DFT results

| crystal | space group | case | theory | result |
|---|---|---|---|---|
| Mg3BN3 | P4/mmm, #123 | - | PET-OMat-S (machine-learned potential) | lowest ω_opt(Γ) (< 0 if imaginary) 149.3 1/cm |
| orthorhombic Sb2Se3 | Pnma | -2% biaxial strain in the (100) plane | r²SCAN+D3(BJ) | lowest ω_opt(Γ) (< 0 if imaginary) 17.44 1/cm |
| Cs2K2ZnP2 | R-3m, #166 | under biaxial strain of +1.5% in the (11-20) plane | r2SCAN | lowest ω_opt(Γ) (< 0 if imaginary) 39.95 1/cm; average electronic part of the relative permittivity 4.452; static refractive index n(0) averaged over directions 2.110 |
| LiSrP | P-6m2, #187 | under biaxial strain of -1.2% in the (11-20) plane | AM05 | lowest ω_opt(Γ) (< 0 if imaginary) 136.5 1/cm |
| Rh2PdZn3 | P4/mmm | +0.5% biaxial strain in the (100) plane | PET-OMat-S (machine-learned potential) | lowest ω_opt(Γ) (< 0 if imaginary) 97.11 1/cm |
| HfSe3 | P21/m, #11 | under biaxial strain of -1% in the (001) plane | r²SCAN+D3(BJ) | lowest ω_opt(Γ) (< 0 if imaginary) 48.62 1/cm |
| Cr2InB2 | Cmmm, #65 | +3% axial strain in the [010] direction | r2SCAN | lowest ω_opt(Γ) (< 0 if imaginary) 103.0 1/cm |
| Rb2TiCl4Br2 | I4/mmm, #139 | under biaxial strain of +2.4% in the (001) plane | LDA | lowest ω_opt(Γ) (< 0 if imaginary) 30.81 1/cm |
| TiMoN | P4/nmm | - | HISS | lowest ω_opt(Γ) (< 0 if imaginary) 152.8 1/cm |
| K4H2ClBr | P2/m, #10 | under biaxial strain of +1.5% in the (001) plane | HSE06 | lowest ω_opt(Γ) (< 0 if imaginary) 53.59 1/cm |
| Sr2Au4ZnAgAl4 | C2/m, #12 | under 2 GPa pressure | r2SCAN | lowest ω_opt(Γ) (< 0 if imaginary) 46.81 1/cm |
| Sr2ZnBi2 | Cmc21 | - | r2SCAN | lowest ω_opt(Γ) (< 0 if imaginary) 46.57 1/cm |
| MnCo2Al | Fm-3m | +1.6% biaxial strain in the (001) plane | PBEsol | lowest ω_opt(Γ) (< 0 if imaginary) 234.7 1/cm |
| AgCuMnSiTe4 | I-4 | - | PET-OMat-S (machine-learned potential) | lowest ω_opt(Γ) (< 0 if imaginary) 41.43 1/cm |
| In2AlGaSe4 | P1 | - | r2SCAN | lowest ω_opt(Γ) (< 0 if imaginary) 22.85 1/cm; static refractive index n(0) averaged over directions 2.938 |
| Mg2TiGeO6 | C2/m, #12 | same cell size and shape as Mg2SiGeO6 | r2SCAN | lowest ω_opt(Γ) (< 0 if imaginary) 72.45 1/cm; average electronic part of the relative permittivity 4.357; static refractive index n(0) averaged over directions 2.087 |
| ScAl4N5 | I-4m2 | - | r2SCAN | lowest ω_opt(Γ) (< 0 if imaginary) 153.2 1/cm; lattice thermal conductivity at room temperature, averaged over x, y and z 103.6 W/(m·K); κ_L perpendicular to c at room temperature 133.2 W/(m·K); average lattice thermal conductivity of the isotopically pure crystal at room temperature 103.7 W/(m·K) |
| cubic TiS2 | Fd-3m, #227 | - | r2SCAN | lowest ω_opt(Γ) (< 0 if imaginary) -58.43 1/cm |
| LiCu3TiTe4 | P-43m, #215 | - | PBEsol | lowest ω_opt(Γ) (< 0 if imaginary) 55.26 1/cm |
| LaAuCu4 | F-43m, #216 | - | PET-OMat-S (machine-learned potential) | lowest ω_opt(Γ) (< 0 if imaginary) 74.66 1/cm |
| ordered In0.5Al1.5BP3 | P3m1, #156 | - | PBEsol | lowest ω_opt(Γ) (< 0 if imaginary) 47.20 1/cm |
| PNO | Cc | - | HSE06 | lowest ω_opt(Γ) (< 0 if imaginary) 212.8 1/cm |
| α-Bi2SeO5 | - | - | r²SCAN+D3(BJ) | lowest ω_opt(Γ) (< 0 if imaginary) 16.21 1/cm |
| Sc2IrNi3 | R-3m, #166 | - | HSE06 | lowest ω_opt(Γ) (< 0 if imaginary) 88.35 1/cm |
| Li3NbSe2Te2 | Cmm2, #35 | - | PBEsol | lowest ω_opt(Γ) (< 0 if imaginary) 33.42 1/cm; average electronic part of the relative permittivity 4.197; static refractive index n(0) averaged over directions 2.049 |
| Zn2HfSiO6 | R3, #146 | - | SevenNet-l3i5+D3(BJ) (machine-learned potential) | lowest ω_opt(Γ) (< 0 if imaginary) 78.60 1/cm |
| Mg2ScCu | I4/mmm | - | PBEsol | lowest ω_opt(Γ) (< 0 if imaginary) 68.64 1/cm; phonon-limited basal-plane resistivity at room temperature 21.61 μΩ cm; phonon-limited resistivity along the c axis at room temperature 21.79 μΩ cm; EPC constant λ 0.384; mean free path l_e of conduction electrons at room temperature 5.852 nm |
| CsCu2BiCl6 | R-3, #148 | -3% axial strain in the [0001] direction | PBEsol | lowest ω_opt(Γ) (< 0 if imaginary) 23.81 1/cm; average electronic part of the relative permittivity 3.703; static refractive index n(0) averaged over directions 1.924; Δn (n_e − n_o) -0.379 |
| Cr2Mn3Al | P4/mmm, #123 | under 5 GPa pressure | HSE06 | lowest ω_opt(Γ) (< 0 if imaginary) 164.9 1/cm |
| Rb2ZnGeTe4 | I-42m, #121 | - | PBEsol | lowest ω_opt(Γ) (< 0 if imaginary) 41.70 1/cm |
| ScPdGa | P-6m2, #187 | - | PBEsol | lowest ω_opt(Γ) (< 0 if imaginary) 100.7 1/cm; phonon-limited basal-plane resistivity at room temperature 57.77 μΩ cm; phonon-limited resistivity along the c axis at room temperature 39.86 μΩ cm; EPC constant λ 0.782; mean free path l_e of conduction electrons at room temperature 2.761 nm |
| ordered Na2InP0.5Sb0.5 | Amm2, #38 | - | r2SCAN | lowest ω_opt(Γ) (< 0 if imaginary) -28.48 1/cm |